Calculated properties

HSE06 predicts that the arsenic vacancy near the interface between Al2O3 and In-terminated InAs(001) (site 5.1 Å inside InAs from interface 1, where the upper (001) face of InAs, terminated by cations, meets Al2O3, with 4 In nearest neighbours) (remark: one site in one model; one charge is only metastable; this method missed its lab check) has an ε(+1/0) − E_VBM, InAs of 0.75 eV, an energy from the +1/0 defect transition level up to the InAs CBM of -0.50 eV, a thermodynamic transition level ε(+1/0) relative to the valence band maximum of amorphous Al2O3 of 3.11 eV, a (+1/0) charge transition level below the CBM of amorphous Al2O3 of 2.33 eV, an ε(+1/-1) − E_VBM, InAs of 0.65 eV and an energy from the +1/-1 defect transition level up to the InAs CBM of -0.40 eV.

TASK predicts that In replacing As near the interface of HfO2 on In-terminated InAs(001) (site 8.2 Å inside InAs from interface 1, where the upper (001) face of InAs, terminated by cations, meets HfO2, with 4 In nearest neighbours) (remark: one site in one model; one charge is only metastable; the same calculation in HSE06 missed its lab check) has an ε(-1/-2) − E_VBM, InAs of 0.89 eV.